According to r2SCAN, Ag24MnSb7O32 in C2 has a density ρ of 7.60 g/cm3, a formation energy ΔEcp relative to the most competing phases of 13 meV/atom and a cohesive energy Ec of 3.60 eV per atom.

At the r2SCAN level, the (11-22) surface of LaPd5 in P6/mmm shows a work function Φ of 4.15 eV.

According to r2SCAN+rVV10, the (1 1 1̄) facet of Zr₅S₂ (zirconium sulfide) in C2/c has a work function Φ of 3.37 eV.

At the r2SCAN+rVV10 level, SrGeSe₂ in Pmc2₁ shows a density ρ of 5.11 g/cm3, a formation energy ΔEcp relative to the most competing phases of 43 meV/atom and a cohesive energy Ec of 4.14 eV per atom.

At the r2SCAN level, the (1 1 0) facet of FeGe (iron germanide) in C2/m shows a surface energy γ of 1.26 J m-2.

According to BEEF-vdW, on RPBE's structures, the (0001) surface of LiPdSn2 in R3m (remark: relaxed again to a volume 8% larger than its try's) has a CH₃ adsorption energy (BEEF-vdW) of 0.59 eV.

According to r2SCAN+U, wolframite-type WMgO₄ has a G of 70 GPa and an elastic modulus of 182 GPa.

At the r2SCAN level, the (112̄1) facet of intermetallic SmPtCd in P6̄2m shows a surface energy γ of 1.05 J m-2.

According to HSE06, HgCu₂GeTeSe₃ in Cm has a volume of 24.8 Å^3/atom.

According to r2SCAN, the (202̄1) facet of ordered Ge₀.₇₅Si₀.₂₅O₂ in P3₂21 has an IP of 7.75 eV.

According to r2SCAN+rVV10, KC₃O₄N₃ in C2/c has a density ρ of 2.03 g/cm3, a formation energy ΔEcp relative to the most competing phases of 483 meV/atom and a cohesive energy Ec of 5.08 eV per atom.

According to r2SCAN, the (112̄1) facet of YbAgGe (ytterbium silver germanide) in P6̄2m has a surface energy γ of 1.08 J m-2.

According to r2SCAN+U, Ca2Co2O5 in Pbcm has a magnetization of 0.22 T, a magnitude of the spin polarization at the Fermi level of 81 % and an energetic preference for ferromagnetism over the lowest-lying alternative ordering of -37 meV per magnetic atom.

According to r2SCAN, B2 CoSc has an E_f of -0.29 eV per atom.

At the optB86b-vdW level, ilmenite KSbO₃ shows a density ρ of 4.45 g/cm3 and a formation energy ΔEcp relative to the most competing phases of -83 meV/atom.

According to r2SCAN, the (1 3 0) facet of Ti₄CoN₂ (titanium cobalt nitride) in Cmcm has a r2SCAN molecular adsorption energy of H₂ of -0.38 eV.

At the HSE06 level, RbCdBr₃ (rubidium cadmium bromide) in Pnma shows a calculated bandgap energy of 4.07 eV.

According to HSE06+D3, GaGeTe in P3̄m1 has an E_f of -0.24 eV per atom.

According to BEEF-vdW, interstitial H in Y2Rh3Al9 in Cmcm has an E_bind (single H interstitial) of 0.14 eV, a relaxation volume Ω_rel of an interstitial hydrogen atom of 1.0 Å^3 and a total magnetic moment of the cell with one extra H atom relative to the pristine cell of 0.00 Bohr magnetons.

According to HSE06, ordered Ga₀.₂Al₀.₈As in Imm2 has a calculated bandgap energy of 2.07 eV.

According to r2SCAN, AlCuOS in P4/nmm has a density ρ of 4.06 g/cm3, a formation energy ΔEcp relative to the most competing phases of 177 meV/atom and a cohesive energy Ec of 4.90 eV per atom.

According to r2SCAN, the (101̄2) facet of W₂AlC (tungsten aluminum carbide) in P6₃/mmc has a surface energy γ of 2.10 J m-2.

At the r2SCAN+U level, the (102) surface of Fe7Ga(PO4)8 in P1 shows a surface energy γ of 0.50 J m-2.

According to HSE06, Hf₃Sr₂₄SiO₃₂ in Pm3̄m has a calculated bandgap energy of 4.24 eV.

According to r2SCAN, Ca₂Rh₃Ge₅ (calcium rhodium germanide) in Ibam has a total magnetic moment per atom of 0.00 μB/atom.

At the PBE0 level, ordered Ba₀.₂₅Sr₀.₇₅O in Pm3̄m shows a calculated Eg (direct) of 4.65 eV, a density ρ of 5.29 g/cm3 and a formation energy ΔEcp relative to the most competing phases of 40 meV/atom.

According to r2SCAN, the (100) surface of CaAl4O7 in C2/c has a H₂O adsorption energy (ΔE_ads) at a cationic metal or metalloid center of -0.58 eV, a NH₃ adsorption energy (ΔE_ads) at a cationic metal or metalloid center of -0.63 eV and an E_ads(H₂O) − E_ads(NH₃) on a metal or metalloid ion of 0.04 eV.

According to r2SCAN, interstitial C in Zr3Zn2O in P4132 (remark: with one O atom pushed out of its site, with the framework broken) has an E_bind (single C interstitial) of -0.50 eV.

According to r2SCAN, the (1 3 2̄) facet of NbCa₇Si₂N₉ in P2₁/m has a surface energy γ of 1.14 J m-2.

At the r2SCAN level, GaTi₂Ge₂Si in Pmma (spin-unpolarized) shows a density ρ of 6.07 g/cm3, a cohesive energy Ec of 4.57 eV per atom and a DOS(EF) of 0.299 per eV per atom.

According to r2SCAN, the (112̄0) facet of MoNiP₈ (molybdenum nickel phosphide) in P3̄1c (spin-unpolarized) has a surface energy γ of 1.12 J m-2.

At the r2SCAN+U level, Mn₂TiO₄ (manganese titanium oxide) in P4₃22 shows a formation energy E_f of the most favorable swap defect between two different elements of 0.63 eV.